{"formula": "clean (110) surface of tungsten", "case": "surface W atom (bonded to 10 W, and to Cl and Ti of the adsorbate; level with the adsorbate-free surface's top heavy atom; one of 4 alike) beside intact adsorbed TiCl4, adsorbed at a surface density of 0.88 × 10¹⁴ per cm²", "xc": "RPBE ΔSCF on r2SCAN+rVV10 geometries", "remark": "its lab check passed, but had no case like this; at best metastable, as a reacted form is lower", "BE(W 4f7/2) relative to the Fermi edge with single-line experimental calibration [eV]": 31.22, "W 4f7/2 BE shift from the substrate signal [eV]": -0.17}